Simulation summary

Task: estimate the DFT-r2SCAN result for MoIrP [Pnma].
Answer: formation energy -0.55 eV/atom

Q: What does DFT-r2SCAN give for Hf2Au [I4/mmm]?
A: The formation energy is -0.46 eV/atom.